{"formula": "tetragonal strontium titanate", "case": "platinum dopant on a titanium site, total magnetic moment 1 μB for q = +1 and 0 μB for q = 0", "xc": "hybrid DFT (HSE06)", "remark": "depends on the cell's size; the host itself traps this carrier about as well; may include a distortion of the host itself", "(0/+) charge transition level above the VBM [eV]": 0.58, "(0/+) charge transition level below the CBM [eV]": 2.77}
{"formula": "EtOH adsorbed on bare 4H-SiC(11-20)", "case": "adsorbed without dissociation, 0.93/nm²", "xc": "r2SCAN+rVV10", "remark": "at best metastable, as a reacted form is lower in r2SCAN+rVV10", "adsorbate charge state from Bader charge analysis (net charge, electron gain negative) [e]": -0.09, "vacuum energy level shift on adsorption [eV]": -0.90}
{"formula": "Nb_6 cluster supported on bare rutile TiO2(110)", "case": "most stable configuration found, no reaction with the surface", "xc": "r2SCAN+rVV10", "remark": "this method missed its lab check; rests on an intact structure that is metastable against reacting with the surface; depends on the slab's thickness", "−E_form per atom of the adsorbed cluster, relative to isolated adatoms (positive = stable) [eV]": 0.73, "adatom detachment energy (one atom, final state an isolated adatom) [eV]": 0.36, "energy per atom relative to the bulk metal [eV]": 1.30, "per-atom atomisation energy of the adsorbed cluster into gas-phase atoms, leaving the clean slab [eV]": 5.46, "binding energy relative to separate adsorbed clusters of 4 and 2 atoms (positive if bound) [eV]": 0.30, "binding energy relative to separate adsorbed clusters of 3 and 3 atoms (positive if bound) [eV]": 2.00}
{"formula": "amorphous InGaO_x (In/Ga = 1/1)", "case": "O atom (of those within 4 Å) whose 1s level changes most at an O vacancy (charge +2)", "xc": "r2SCAN with a full core hole", "remark": "such values missed their lab check; a learned potential made the glass; some sites aren't minima in HSE06; some sites include a lasting rearrangement of the glass", "site-averaged O K-edge onset shift ΔE_onset for O bonded to 2 In and 1 Ga (10 sites, relative to the same atom in the defect-free cell) [eV]": -0.17, "site-averaged O K-edge onset shift ΔE_onset for O bonded to 2 In and 2 Ga (3 sites, relative to the same atom in the defect-free cell) [eV]": 0.19, "ΔE_onset(O K-edge), defect minus pristine at the same atom, mean of 3 sites bonded to 3 In [eV]": -0.39, "site-averaged O K-edge onset shift ΔE_onset for O bonded to 3 In and 1 Ga (9 sites, relative to the same atom in the defect-free cell) [eV]": 0.13, "ΔE_onset(O K-edge), defect minus pristine at the same atom, mean of 3 sites bonded to 4 In [eV]": 0.17, "site-averaged O K-edge onset shift ΔE_onset for O bonded to 1 In and 2 Ga (9 sites, relative to the same atom in the defect-free cell) [eV]": -0.03}
{"formula": "OH-terminated α-cristobalite SiO2(101) with 4.9 single Si-OH groups per nm²", "case": "band of the Si-O stretch of OH bonded to Si (mixed with the motion of the slab's own bonds; 4 modes per cell) at the reacting site after the step O-H* + SiMe3Cl → O-SiMe2Cl* + CH4, cell area 1.6 nm²", "xc": "r2SCAN+rVV10", "remark": "the product may have lower forms", "mean bond distance of the stretching bonds [Å]": 1.621, "bond-parallel Cartesian force constant k∥ between the two bonded atoms [eV/Å²]": 27.8, "portion of the band attributable to the stated motion [%]": 67}
{"formula": "otherwise clean Ge(001)-(2×1) with the first atom dimerised to one Ga atom", "case": "reaction H* + H* → H2(g) (recombinative desorption) at neighbouring atoms of two dimers in one row (Ge-H and Ge-H), 2.56 nm² surface cell", "xc": "RPBE//r2SCAN+rVV10", "remark": "not checked against measurements", "energy of reaction to the separated products [eV]": 0.66, "E_rxn, adsorbed final state, no desorption [eV]": 0.81}
{"formula": "hydrolysis of the Si–O bond of Si(CH3)(OH)2-OSiH3 (a low-k organosilicate cluster model) in aqueous solution", "case": "pure water, 6 explicit water molecules added, via the associative pathway", "xc": "ωB97M-V/SMD//B3LYP-D4", "remark": "this method missed its lab check; in ωB97M-V/SMD it lies below a neighboring minimum, so is no barrier from that side", "relative Gibbs free energy of TS1 (Si-O bond forming and 2 H transfers, 25 °C, separated reactants set to zero) [kJ/mol]": 93.5}
{"formula": "wurtzite AlN", "sg": "P63mc", "case": "Ca on Al's site next to interstitial H, charge 0, atom: N with 3 Al at 1.83 to 1.84 Å and 1 Ca at 2.19 Å, 2.2 Å from the defect", "xc": "PBEsol ΔSCF on r2SCAN geometries", "remark": "such values missed their lab check", "N 1s core-electron binding energy shift (ΔCEBE) relative to the pristine lattice [eV]": -0.93}
{"formula": "α-alumina", "sg": "R-3c, No. 167", "case": "yttrium dopant on an aluminum site adjacent to an oxygen self-interstitial, charge +2, spin 1, about C1 symmetry, nucleus: Y with 8 O at 2.07 to 2.96 Å, part of the defect, 4.21 Å from the atom with the most spin", "xc": "DD-PBE0 on HSE06 geometries", "integrated spin magnetization in the atom's Voronoi volume [electrons]": 0.003}
{"formula": "zinc orthostannate", "sg": "P4_122, No. 91", "case": "beryllium dopant on a zinc site, site 4a, first coordination shell 6 × O, average site–O distance 2.13 Å", "xc": "DFT (r2SCAN)", "Q_Bader(Be), q = 0 [e]": 1.77}
{"formula": "wurtzite ZnO with Cd on 8.33% of the cation sites", "case": "(0001) film at +1% biaxial strain, one quasi-random Zn44Cd4O48 cell", "xc": "DFT (r2SCAN)", "remark": "the same calculation in HSE06 missed its lab check", "theoretical band gap Eg (counting any defect levels) [eV]": 1.1}
{"formula": "amorphous GaZnO_x (Ga/Zn = 1/2)", "case": "O atom (bonded to 2 Ga and 1 Zn; 2.77 Å from the defect) at an O vacancy holding one H (charge +1; as H on metal; the missing O was bonded to 3 Ga; nearest metals Ga at 1.8 Å, Ga at 1.9 Å, Ga at 2.5 Å, Zn at 3.4 Å and Zn at 3.6 Å)", "xc": "DFT (r2SCAN)", "remark": "such values missed their lab check; a learned potential made the glass; includes a lasting rearrangement of the glass", "¹⁷O quadrupolar coupling constant C_Q [MHz]": 5.29, "EFG asymmetry parameter η": 0.59}
{"formula": "rs-AlN with 4.17 cation% Sr and 4.17 cation% Zr", "case": "no applied stress, one SQS realization with cell contents Al44Sr2Zr2N48", "xc": "DFT (PBEsol)", "remark": "not checked against measurements", "lattice parameter a [Å]": 4.139}
{"formula": "interstitial H in a non-crystalline In-Ga-Mg mixed oxide (In:Ga:Mg = 1:1:1 by moles of metal)", "case": "154-atom cell, configuration 2", "xc": "DFT (r2SCAN)", "remark": "a learned potential made the glass; not checked against measurements", "all-O-site mean energy relative to the global minimum found, q = +1 [eV]": 0.77, "standard deviation of the energy distribution over all O sites, +1 charge state [eV]": 0.38}
{"formula": "AlI3* + NiCl2* → AlClI3* + NiCl* step on the (100) surface of NiAl with Al termination", "xc": "RPBE//rev-vdW-DF2", "remark": "close to its periodic image, so may depend on the cell's size; further bonds break past the saddle", "Ea relative to separately adsorbed reactants [eV]": 0.71}
{"formula": "diffusion of the pair of substitutional Mn and a vacancy on Si sites along the (110) twin boundary in MnP-type NiSi", "xc": "RPBE", "remark": "not checked against measurements", "E_seg relative to the same defect in bulk NiSi (negative = bound) [eV]": -1.29}